Computed values

With optB88-vdW, we obtain for AgAl5S8 (space group F-43m) an average electron effective mass of 0.21 m₀. Calculations on Ni2GeO4 (space group Fd-3m) (+1.5% biaxial strain parallel to (001), zero out-of-plane strain) with mBJ yield an average electron effective mass of 0.41 m₀.